Computed values

At the PBEsol on HSE06 geometries level, an As dangling bond (backed by two Ga and one In) with added F (charge 0; 0.9 Å into the In0.5Ga0.5As from the interface; nearest its centre are As at 0.9 Å, F at 0.9 Å and Ga at 2.6 Å) in a stack of Al2O3 on In0.5Ga0.5As(110) (remark: atoms' shifts narrowly missed their lab check; one small model of the interface; the alloy is an ordered stand-in) shows a defect-induced Al 2p XPS binding energy shift in the initial-state approximation for the one atom of the lower-valued of 2 types located 3.3 Å from the center of the defect of -0.60 eV, a defect-induced Al 2p XPS binding energy shift in the initial-state approximation for the one atom of the higher-valued of 2 types located 3.3 Å from the center of the defect of 0.06 eV, an initial-state shift in the 1s binding energy of one oxygen atom caused by the defect centered 3.5 Å away of -0.01 eV, an initial-state shift in the 1s binding energy of one oxygen atom caused by the defect centered 3.6 Å away of -0.18 eV, an initial-state shift in the 1s binding energy of one oxygen atom caused by the defect centered 3.7 Å away of -0.16 eV and a defect-induced As 3d XPS binding energy shift in the initial-state approximation for the one atom of the lower-valued of 2 types located 3.9 Å from the center of the defect of 0.07 eV.

According to PBEsol on HSE06 geometries, an O vacancy with added N (charge 0; spin moment 1 μB; 1.4 Å into the amorphous Al2O3 from the interface; nearest its centre are N at 0.0 Å, Al at 1.8 Å and Al at 1.9 Å) in a stack of a-Al₂O₃/a-InGaZnO₄ stack (remark: atoms' shifts narrowly missed their lab check; one small model of the interface) has an initial-state shift in the 2p binding energy of one aluminum atom caused by the defect centered 1.8 Å away of -0.33 eV, a defect-induced Al 2p core-level binding energy shift (initial-state approximation, mean of 2 atoms at 1.9 Å from the defect centre) of -0.34 eV, an initial-state shift in the 1s binding energy of one oxygen atom caused by the defect centered 2.7 Å away of -0.03 eV, a defect-induced O 1s XPS binding energy shift in the initial-state approximation for the one atom of the lower-valued of 2 types located 2.8 Å from the center of the defect of -0.12 eV, a defect-induced O 1s XPS binding energy shift in the initial-state approximation for the one atom of the higher-valued of 2 types located 2.8 Å from the center of the defect of 0.06 eV and a defect-induced O 1s core-level binding energy shift (initial-state approximation, mean of 2 atoms at 2.9 Å from the defect centre, lower-valued of 2 groups there) of -0.07 eV.

According to PBEsol on HSE06 geometries, an O vacancy with added 2 F (charge 0; 0.2 Å into the amorphous Al2O3 from the interface; nearest its centre are F at 0.9 Å, Si at 1.6 Å and F at 1.7 Å) in a stack of a-Al₂O₃/a-SiO₂ stack (remark: atoms' shifts narrowly missed their lab check; one small model of the interface) has an initial-state shift in the 2p binding energy of one aluminum atom caused by the defect centered 2.9 Å away of -0.65 eV, an initial-state shift in the 1s binding energy of one oxygen atom caused by the defect centered 3.0 Å away of 0.38 eV, an initial-state shift in the 1s binding energy of one oxygen atom caused by the defect centered 3.2 Å away of 0.18 eV, a defect-induced O 1s XPS binding energy shift in the initial-state approximation for the one atom of the lower-valued of 2 types located 3.4 Å from the center of the defect of -0.03 eV, a defect-induced O 1s XPS binding energy shift in the initial-state approximation for the one atom of the higher-valued of 2 types located 3.4 Å from the center of the defect of 0.24 eV and an initial-state shift in the 2p binding energy of one silicon atom caused by the defect centered 3.5 Å away of 0.08 eV.